First-principles data

Calculations on tetragonal BaAuGa2Al [#119] with HSE06 yield a lowest optical phonon at the zone centre (negative if imaginary) of 40.52 cm⁻¹.

Calculations on monoclinic Cd3ZnO4 [#6] (applied [001]–[010] shear of +5.4%) with PET-OMAD-S (machine-learned potential) yield a lowest optical phonon at the zone centre (negative if imaginary) of 47.21 cm⁻¹.